DFT results

## TiAu<sub>4</sub> in C2/m, no. 12
PBEsol results
formation energy: -0.27 eV/atom

## Ir3Ge4 in R-3m
MACE-MPA-0 (machine-learned potential) results
formation energy: -0.24 eV/atom

## BaPdP in P63/mmc
PBEsol results
lowest optical phonon at the zone centre (negative if imaginary): 64.74 cm⁻¹

## TaTiRu<sub>2</sub> in Pmma, no. 51
r2SCAN results
longest distance from Ta to its first shell of neighbours: 3.207 Å

## UBC (uranium borocarbide) in Cmcm, no. 63, +2.4% biaxial strain parallel to (001)
r2SCAN results
longest distance from B to its first shell of neighbours: 1.592 Å
strain normal to the (001) plane: -1.910 %

## Ni6Al5Si in Cmmm
BLYP results
remark: doubtful: it includes the strain energy of another functional's geometry
formation energy: -0.54 eV/atom

## FeSbO<sub>4</sub> (iron(III) antimonate) in I4<sub>1</sub>md, no. 109, cell parameters taken from FeBiO<sub>4</sub>
r2SCAN results
remark: doubtful: a missing or small moment may come from starting with too little spin, or none
reflectance at 589 nm: 18.16 %
refractive index at 589 nm: 2.023
extinction coefficient at 589 nm: 0.865
refractive index at 193 nm: 1.615
extinction coefficient at 193 nm: 0.930

## UAsTe in P4/nmm, no. 129
r2SCAN results
remark: doubtful
lowest optical phonon at the zone centre (negative if imaginary): 52.64 cm⁻¹

## BaSrAgSb in F-43m, no. 216
PBEsol results
remark: doubtful
mean electronic relative permittivity: 42.08
long-wavelength refractive index (mean over directions): 6.487

## VNiSi in Pnma, no. 62, -3% biaxial strain parallel to (010)
LAK results
density of states within about 0.4 eV of the Fermi level: 0.738 states/eV per atom

## BaCrF6 in R-3m, spins ferromagnetic
PBEsol results
formation energy: -3.09 eV/atom

## Ti<sub>3</sub>Cu<sub>4</sub>SiGe in P-6, no. 174
PBEsol results
density of states within about 0.4 eV of the Fermi level: 0.527 states/eV per atom

## 87R-silicon carbide, -1.2% biaxial strain parallel to (11-20)
GFN1-xTB (tight binding) results
calculated smallest direct gap: 2.995 eV
lab value: unstrained SiC (3C, F-43m): smallest direct gap 6.0 eV (298 K)

## NaCaLuH<sub>6</sub> in P-6, no. 174
PBEsol results
calculated smallest direct gap: 3.487 eV

## Ge<sub>4</sub>RuCo<sub>4</sub>Ni in P4/mmm, no. 123
PBEsol results
density of states within about 0.2 eV of the Fermi level: 0.919 states/eV per atom
spin polarisation near the Fermi level: -37.08 %
largest spin moment on one atom: 0.558 μB

## Na<sub>2</sub>IrF<sub>6</sub> (sodium hexafluoroiridate(IV)) in P-31m, no. 162, biaxially strained by +1% in the (0001) plane, cell otherwise fixed
HSE06 results
mean distance to the nearest neighbour: 2.029 Å
shortest distance from F to its first shell of neighbours: 1.941 Å
longest distance from F to its first shell of neighbours: 1.941 Å

## Magnéli phase V<sub>9</sub>O<sub>17</sub>
r2SCAN results
net magnetic moment: 0.42 μB/atom

## Sr<sub>2</sub>PdLiAs<sub>2</sub> in Amm2, no. 38
PBEsol results
lattice constant a: 8.543 Å
lattice constant b: 4.313 Å
lattice constant c: 7.489 Å
density: 5.277 g/cm³
mean distance to the nearest neighbour: 2.749 Å

## Pd<sub>6</sub>Ni<sub>2</sub>AgSn<sub>3</sub> in C2/m, no. 12
r2SCAN results
calculated band gap: 0.00 eV

## InHgO in Cmme, no. 67
PBEsol results
volume: 19.8 Å³/atom

## MnFeCo3Ni3 in P4mm, +2.4% biaxial strain in the (001) plane
PBEsol results
lattice constant a: 3.569 Å
lattice constant c: 6.772 Å
density: 8.926 g/cm³
mean distance to the nearest neighbour: 2.442 Å
shortest distance from Mn to its first shell of neighbours: 2.467 Å
longest distance from Mn to its first shell of neighbours: 2.524 Å

## K<sub>2</sub>MgCl<sub>2</sub>I<sub>2</sub> in I4/mmm, no. 139, under 1 GPa pressure
G0W0+BSE results
median energy of the optical transitions: 8.572 eV

## Cu<sub>9</sub>Hg<sub>2</sub>Ge in P4/mmm, no. 123, cell parameters taken from Cu<sub>9</sub>Zn<sub>2</sub>Ge
HISS results
calculated band gap: 0.00 eV

## Sr<sub>2</sub>PtCu in P6<sub>3</sub>/mmc, no. 194
LDA results
density of states within about 0.2 eV of the Fermi level: 0.677 states/eV per atom